We ran SCAN+rVV10 on a neutral Bi-on-La antisite in monoclinic BaLaNiBiO6 (#8) (vs. pure elements, 40 atoms/cell) (remark: doubtful: it includes the strain energy of another functional's geometry) and found that its formation energy is 6.87 eV.
When a neutral missing Cu atom (12-fold site) in hexagonal AuCu2 (#194) (supercell size: 36 atoms, chemical potential limit: Cu-rich) is calculated with GGA-PBEsol, the formation energy is 0.53 eV.
When a neutral missing Fe atom (site 1 of 3) in cubic Fe14CoPt (#221) (vs. pure elements, 32 atoms/cell) is calculated with r2SCAN meta-GGA, the formation energy is 1.91 eV.
We ran r2SCAN+rVV10 on a neutral missing Te atom in tetragonal Ti3Te2 (#139) (supercell size: 45 atoms, chemical potential limit: Ti-rich) and found that its formation energy is 1.17 eV.
When a neutral missing O atom (site 1 of 4) in orthorhombic SrSc2TiO6 (#31) (vs. pure elements, 40 atoms/cell) is calculated with HSE06 hybrid DFT, the formation energy is 5.62 eV.
We ran GGA-PBEsol on a neutral Nb-on-Pt antisite in NbCo2Pt (P4/mmm) (32-atom cell, from the pure elements) and found that its formation energy is 1.75 eV.
When a neutral missing O atom in monoclinic K2CrOF5 (#15) (vs. pure elements, 36 atoms/cell) is calculated with r2SCAN+rVV10 (remark: doubtful: it includes the strain energy of another functional's geometry), the formation energy is 1.21 eV.
We ran GGA-PBEsol on a neutral missing Ti atom (site 2 of 6) in monoclinic Ti6PtNiSi8 (#6) (vs. pure elements, 32 atoms/cell) and found that its formation energy is 2.91 eV.
We ran SevenNet-0+D3(BJ) (machine-learned potential) on a neutral As vacancy (next to 2 Ga and 2 In) in In2Ga3PAs4 (Cm) (30-atom cell, from the pure elements) and found that its formation energy is 1.88 eV.
We ran r2SCAN+rVV10 on a neutral Cs self-interstitial in trigonal CsPdO6I (#149) (vs. pure elements, 27 atoms/cell) (remark: doubtful: it includes the strain energy of another functional's geometry) and found that its formation energy is -1.96 eV.
We ran GGA-PBEsol on a neutral Ga-on-In antisite (site 2 of 2) in Sc3In3Ga2N8 (C2/m) (48-atom cell, from the pure elements) and found that its formation energy is -0.51 eV.
When a neutral La-on-Sc antisite (site 2 of 2) in hexagonal LaYSc6 (#187) (vs. pure elements, 24 atoms/cell) is calculated with GGA-PBEsol, the formation energy is 0.10 eV.
When a neutral Ge interstitial in Nb5Ge3 (P63/mcm) (32-atom cell, Ge-rich) is calculated with HSE06 hybrid DFT (remark: doubtful: it includes the strain energy of another functional's geometry), the formation energy is -1.14 eV.
We ran HSE06 hybrid DFT on a neutral Rh-on-Pt antisite in tetragonal MoRh4Pt4 (#139) (vs. pure elements, 27 atoms/cell) (remark: doubtful: it includes the strain energy of another functional's geometry) and found that its formation energy is -0.01 eV.
We ran DFT-LDA on a neutral missing Ru atom in trigonal Ru2BiO6 (#162) (vs. pure elements, 27 atoms/cell) (remark: doubtful: it includes the strain energy of another functional's geometry) and found that its formation energy is 3.84 eV.
We ran rVV10 on a neutral Se vacancy (site 4 of 5) in TaSn4Se10 (P-3m1) (45-atom cell, from the pure elements) (remark: doubtful: the cells may differ in a second way, such as a distortion that only some of them made, so their differences needn't come from the stated change) and found that its formation energy is 0.77 eV.